Calculated properties

dissociation of adsorbed CH2CHCHO into adsorbed CHCHCHO and H on Cu(111) by rev-vdW-DF2 (remark: not checked against measurements) -> ΔrE for separately adsorbed species 0.55 eV
pristine Co(0001), surface Co atom (bonded to 9 Co, and to Al of the adsorbate; level with the adsorbate-free surface's top heavy atom; one of 3 alike) beside reacted AlMe2Cl (split into CH3Al (on Co), CH3 (on Co) and Cl (on Co)), surface concentration Γ = 1.19 nm⁻² by RPBE ΔSCF on r²SCAN+rVV10 geometries (remark: its lab check passed, but had no case like this; its calibration, in a metal, may not carry over; other products may be lower; about the mean of a spin-split line) -> Co 2p3/2 core-electron binding energy (CEBE) from EF on a scale anchored to one measured line 778.16 eV
near-interface oxygen vacancy in a-HfO2/a-InGa3Zn2O8, 1.7 Å into the amorphous InGa3Zn2O8 from interface 2, total charge +2, reaction: H in the O vacancy + H on a nearby anion → the vacancy + H2 by r²SCAN (remark: one path at one site in one model; not checked against measurements) -> forward reaction barrier 0.70 eV, ETS − EFS 0.36 eV, reaction energy ΔEr (EFS − EIS) 0.34 eV
V_O in a-In-Ga-Zn-O (In:Ga:Zn = 1:3:2), realization no. 2 of the 168-atom cell, electron chemical potential at the CBM, atomic reference ½O2 by r²SCAN (remark: a learned potential made the glass; not checked against measurements) -> E_form (q = 0, most stable site) 2.87 eV